Computed values

crystal & case & theory & remark & result \\
\hline
Si replacing Sc at the coincidence heterointerface of Al3Sc(111) and the N-terminated (0001) face of WC-prototype TaN & substitutional at the most loosely packed Sc site, 0.87 nm² per solute, 1:4 supercell matching, rotation 0°, in-plane strain in TaN of -1.6% and -1.6% & r²SCAN & not checked against measurements; an idealized interface, with no sites tried inside the TaN & solute segregation energy, referenced to a substitutional site in bulk Al3Sc (negative values favour segregation) -0.73 eV \\
Ta substituting for Al at the Σ5 (210)[001] symmetric tilt grain boundary in L1_2-Al3Sc & one solute per 1.12 nm² of boundary area & GGA-PBEsol & not checked against measurements & E_seg,min (from a substitutional site in bulk Al3Sc, negative if bound) -0.68 eV \\
S substituting for Al at the coincidence interface of Al3Sc(111) with O-terminated α-quartz SiO2(0001) & substituting on the most open Al site, one solute atom per 0.87 nm², matched at 3:4 surface cells, rotated by 30°, SiO2 strained by 1.7% and 1.7% & r²SCAN & not checked against measurements; an idealized interface, with no sites tried inside the SiO2; the partner has distorted; a lower structure may exist; the solute relaxes over 1 Å off that site & solute segregation energy, referenced to a substitutional site in bulk Al3Sc (negative values favour segregation) -2.29 eV \\
Sc substituting for Al at the coincidence interface of Al3Sc(111) with two sheets of graphene & one antisite atom per 0.87 nm², matched at 3:16 surface cells, rotated by 30°, graphene strained by 1.8% and 1.8% & r2SCAN+rVV10 & not checked against measurements; an idealized interface, with no sites tried inside the graphene; the antisite atom relaxes over 1 Å off that site & E_seg,min (from a substitutional site in bulk Al3Sc, negative if bound) -1.20 eV \\
Al substituting for Sc at the coincidence interface of Al3Sc(111) with Ru(0001) & one antisite atom per 0.87 nm², matched at 3:13 surface cells, rotated by 16.1°, Ru strained by 2.7% and 2.7% & r²SCAN & not checked against measurements; an idealized interface, with no sites tried inside the Ru & E_seg,min (from a substitutional site in bulk Al3Sc, negative if bound) -1.48 eV \\
Sc substituting for Al at the metastable form of the coincidence interface of Al3Sc(111) with N-terminated wurtzite AlN(000-1) & antisite coverage of 1 per 1.16 nm², lattice matching 4:13 (surface cells), θ = 13.9°, ε(AlN) = 3.2%, 3.2% & r²SCAN & not checked against measurements; an idealized interface, with no sites tried inside the AlN; the clean interface may be only metastable & E_seg,min (from a substitutional site in bulk Al3Sc, negative if bound) -2.02 eV \\
S substituting for Al at the coincidence interface of Al3Sc(111) with Si-terminated 3C-SiC(111) & substitutional at the most loosely packed Al site, 1.16 nm² per solute, 4:13 supercell matching, rotation 13.9°, in-plane strain in SiC of 4.1% and 4.1% & r²SCAN & not checked against measurements; an idealized interface, with no sites tried inside the SiC & solute segregation energy, referenced to a substitutional site in bulk Al3Sc (negative values favour segregation) -1.09 eV \\
Al_Sc substitutional defect at the coincidence-site interface of Al3Sc(111) and TiN(111), the latter Ti-terminated & antisite coverage of 1 per 0.87 nm², lattice matching 1:4 (surface cells), θ = 0°, ε(TiN) = -3.4%, -3.4% & RPBE & not checked against measurements; an idealized interface, with no sites tried inside the TiN & E_seg,min (from a substitutional site in bulk Al3Sc, negative if bound) -1.33 eV \\